a-Ga2O3, O atom (bonded to 3 Ga at 1.83 to 1.91 Å), quenched structure 8, no defects; r²SCAN with semicore states (remark: such values missed their lab check; a learned potential made the glass); quadrupole coupling C_Q of ¹⁷O 5.75 MHz
low-density amorphous InGaZnO4 (4.75 g/cm³), O atom (bonded to 1 In, 1 Ga and 1 Zn; 2.98 Å from the defect) at an O vacancy (charge +2; the missing O was bonded to 2 In and 1 Ga; nearest metals Ga at 2.1 Å, In at 2.3 Å, In at 3.2 Å, In at 3.2 Å and Zn at 4.0 Å); LAK on r²SCAN geometries (remark: such values missed their lab check; a learned potential made the glass; includes a lasting rearrangement of the glass); quadrupole coupling C_Q of ¹⁷O 5.44 MHz
amorphous gallium-zinc oxide (1:1 Ga:Zn), O atom (bonded to 1 Ga and 3 Zn; 3.82 Å from the defect) at an O vacancy (charge +2; the missing O was bonded to 1 Ga and 2 Zn; nearest metals Zn at 1.9 Å, Ga at 2.4 Å, Zn at 2.4 Å, Ga at 2.7 Å and Zn at 2.8 Å); HSE06 on r²SCAN geometries (remark: such values missed their lab check; a learned potential made the glass); quadrupole coupling C_Q of ¹⁷O -3.07 MHz
amorphous indium-gallium oxide (1:5 In:Ga), O atom (bonded to 3 Ga; 2.52 Å from the defect) at an O vacancy with one H 3.0 Å away (charge -1; as H on metal; the missing O was bonded to 3 Ga; the metals nearest to the vacant site are Ga at 1.4 Å, Ga at 1.7 Å, Ga at 2.2 Å, Ga at 3.5 Å and Ga at 3.5 Å); r²SCAN (remark: such values missed their lab check; a learned potential made the glass; metals trap two of the electrons, and in HSE06 such forms are almost never as stable as charge +1; includes a lasting rearrangement of the glass); quadrupole coupling C_Q of ¹⁷O 4.34 MHz; field-gradient asymmetry η 0.21
amorphous Ga-Zn oxide (Ga:Zn = 2:1), O atom (bonded to 2 Ga and 1 Zn; 3.24 Å from the defect) at an O vacancy (charge 0; the missing O was bonded to 2 Ga and 1 Zn; nearest metals Ga at 1.4 Å, Ga at 1.7 Å, Zn at 2.1 Å, Ga at 3.5 Å and Ga at 3.8 Å); HSE06 on r²SCAN geometries (remark: such values missed their lab check; a learned potential made the glass); quadrupole coupling C_Q of ¹⁷O 3.27 MHz
amorphous phase of In-Ga-Zn-O with 5:1:3 cation stoichiometry, O atom (bonded to 2 In and 1 Ga; 3.65 Å from the defect) at an O vacancy (charge +2; the missing O was bonded to 2 In and 1 Ga; nearest metals In at 1.4 Å, In at 2.5 Å, Zn at 2.9 Å, Ga at 3.0 Å and Zn at 3.3 Å); r²SCAN (remark: such values missed their lab check; a learned potential made the glass; includes a lasting rearrangement of the glass); quadrupole coupling C_Q of ¹⁷O -2.92 MHz; field-gradient asymmetry η 0.70
amorphous In-Ga-Zn oxide (In:Ga:Zn = 1:1:2), O atom (bonded to 1 In, 1 Ga and 2 Zn at 1.86 to 2.32 Å), defect-free, quenched sample 8; LAK on r²SCAN geometries (remark: such values missed their lab check; a learned potential made the glass); quadrupole coupling C_Q of ¹⁷O 3.71 MHz
amorphous phase of In-Ga-Zn-O with 1:2:1 cation stoichiometry, O atom (bonded to 3 Ga; 3.45 Å from the defect) at interstitial H (charge +1; as a hydroxyl; nearest metals Ga at 2.5 Å, In at 2.7 Å, In at 3.0 Å, Zn at 3.0 Å and Ga at 3.1 Å); r²SCAN (remark: such values missed their lab check; a learned potential made the glass); quadrupole coupling C_Q of ¹⁷O 4.78 MHz; field-gradient asymmetry η 0.30